* Mg3CdTe4 in P-43m, Na on Cd's site, an ordered alloy: r2SCAN+rVV10 nearest-neighbour Na–Te distance, charge state 0 2.92 Å, magnitude of the Na displacement from its lattice site for defect charge 0 0.03 Å